## GaIn2As2Sb [Imm2]
HSE06+D3(BJ) results
theoretical E_g (direct): 0.497 eV

## Si2CGe [R3m], under +0.5% of biaxial strain in the (0001) plane (on the ordered crystal's own axes)
WC results
density of electronic states g(E) within roughly 0.4 eV on either side of the Fermi level: 0.207 states/eV per atom